Calculated properties

At the HSE06 + spin-orbit coupling level, Al4SbAs3 (space group P-43m, No. 215) shows a Seebeck coefficient S of the undoped material at 600 K of -385 μV/K and a Seebeck coefficient S of the undoped material at 900 K of -228 μV/K.
At the HSE06 + spin-orbit coupling level, As2Te5 (space group C2/m, No. 12) shows a Seebeck coefficient S of the undoped material at room temperature of 25 μV/K, a Seebeck coefficient S of the undoped material at 600 K of 11 μV/K and a Seebeck coefficient S of the undoped material at 900 K of -15 μV/K.
At the r²SCAN + spin-orbit coupling level, Ca4Sb2S (space group I-42d) shows a Seebeck coefficient S of the undoped material at 900 K of 409 μV/K.
At the r²SCAN + spin-orbit coupling level, Ag3AsSe4 (space group I-42m, No. 121) (remark: The undoped crystal's own electrons and holes change the coefficient by 10 μV/K or more up to 10¹⁹ per cm³ at 300 K, up to 10²⁰ at 600 K and up to 10²⁰ at 900 K, and the second set's often at heavier doping and lower temperature too. Those values, of which some even have their sign reversed, hang on the gap, and on giving electrons and holes the same relaxation time. r2SCAN usually makes a gap too narrow. HSE06 gives these bands a gap of 0.56 eV) shows an intrinsic a-axis thermopower at room temperature of -68 μV/K, an intrinsic a-axis thermopower at 600 K of -61 μV/K, an intrinsic a-axis thermopower at 900 K of -62 μV/K, a Seebeck coefficient along c at zero doping and T = 300 K of -55 μV/K, a Seebeck coefficient along c at zero doping and T = 600 K of -45 μV/K and a Seebeck coefficient along c at zero doping and T = 900 K of -9 μV/K.
According to r²SCAN + spin-orbit coupling, 3R-WS2 (space group R3m) (remark: The undoped crystal's own electrons and holes change the coefficient by 10 μV/K or more up to 10¹⁸ per cm³ at 900 K, and the second set's often at heavier doping and lower temperature too. Those values hang on the gap, and on giving electrons and holes the same relaxation time. r2SCAN usually makes a gap too narrow. HSE06 gives these bands a gap of 1.45 eV) has an intrinsic a-axis thermopower at 600 K of -98 μV/K, an intrinsic a-axis thermopower at 900 K of -94 μV/K, a Seebeck coefficient along c at zero doping and T = 600 K of -124 μV/K and a Seebeck coefficient along c at zero doping and T = 900 K of -63 μV/K.
At the HSE level, Dy3InC (space group Pm-3m, No. 221) shows a Seebeck coefficient S of the undoped material at room temperature of -30 μV/K, a Seebeck coefficient S of the undoped material at 600 K of -27 μV/K and a Seebeck coefficient S of the undoped material at 900 K of -17 μV/K.
At the HSE06 + spin-orbit coupling level, Ca3In2P4 (space group Pnnm, No. 58) shows a Seebeck coefficient S of the undoped material at 900 K of -144 μV/K.
At the r²SCAN + spin-orbit coupling level, ScTaIr2Sb2 (space group Pmn21, No. 31) (remark: The undoped crystal's own electrons and holes change the coefficient by 10 μV/K or more up to 10¹⁹ per cm³ at 900 K, and the second set's often at heavier doping and lower temperature too. Those values hang on the gap, and on giving electrons and holes the same relaxation time. HSE06 gives these bands a gap of 1.12 eV) shows an intrinsic a-axis thermopower at 600 K of 287 μV/K, an intrinsic a-axis thermopower at 900 K of 186 μV/K, an intrinsic Sbb(600 K) of -697 μV/K, an intrinsic Sbb(900 K) of -484 μV/K, a Seebeck coefficient along c at zero doping and T = 600 K of -235 μV/K and a Seebeck coefficient along c at zero doping and T = 900 K of -201 μV/K.
According to r²SCAN + spin-orbit coupling, inverse perovskite Sc3AlC (remark: The undoped crystal's own electrons and holes change the coefficient by 10 μV/K or more up to 10²⁰ per cm³ at 300 K, up to 10²¹ at 600 K and up to 10²¹ at 900 K, and the second set's often at heavier doping and lower temperature too. Those values, of which some even have their sign reversed, hang on the overlap, and on giving electrons and holes the same relaxation time. r2SCAN can close a real gap. HSE06 gives these bands no gap) has a Seebeck coefficient S of the undoped material at room temperature of -33 μV/K, a Seebeck coefficient S of the undoped material at 600 K of -31 μV/K and a Seebeck coefficient S of the undoped material at 900 K of -22 μV/K.
According to HSE06 + spin-orbit coupling, In3AsTe3 (space group Cm) has a S (undoped, third-best conducting axis, 300 K) of -655 μV/K, a S (undoped, third-best conducting axis, 600 K) of -364 μV/K and a S (undoped, third-best conducting axis, 900 K) of -268 μV/K.
At the HSE06 + spin-orbit coupling level, ZrSe2S (space group P21/m, No. 11) shows an intrinsic S(600 K) along the σ_max axis of -1137 μV/K, an intrinsic S(900 K) along the σ_max axis of -821 μV/K, a thermopower S at 600 K (undoped, direction of second-highest electrical conductivity) of 947 μV/K, a thermopower S at 900 K (undoped, direction of second-highest electrical conductivity) of 701 μV/K, a S (undoped, third-best conducting axis, 600 K) of -141 μV/K and a S (undoped, third-best conducting axis, 900 K) of 28 μV/K.
According to HSE06 + spin-orbit coupling, BaAgInSe3 (space group P21/m) has an intrinsic S(900 K) along the σ_max axis of -278 μV/K, a thermopower S at 900 K (undoped, direction of second-highest electrical conductivity) of -756 μV/K and a S (undoped, third-best conducting axis, 900 K) of -667 μV/K.